Calculated properties

transition-state theory on optB88-vdW//r2SCAN+rVV10 (no better than guessing on published processes) gives the initial uptake of bis(ethylcyclopentadienyl)ruthenium after the inhibitor (dimethylamino)trimethylsilane (100 Pa; a layer with a one-molecule gap in each cell wherever it stays) on bare Ru(0001) versus amorphous Si3N4 with 4.3 NH2 and 4.3 NH per nm² (precursor at 10 Pa) (remark: r2SCAN+rVV10 missed its lab check on sticking probabilities; first steps on ideal surfaces, not a film's selectivity; one patch of a glass that a learned potential made; the slab has a lower form; this approach missed its lab check on selectivity; uptake on Ru(0001) may be too high; uptake on Si3N4 is rough) a log10 of the ratio of the uptake rate on Ru(0001) to that on Si3N4 at 150 °C of 20.4, a log10 of the ratio of the uptake rate on Ru(0001) to that on Si3N4 at 250 °C of 17.5 and a log10 of the ratio of the uptake rate on Ru(0001) to that on Si3N4 at 350 °C of 15.5.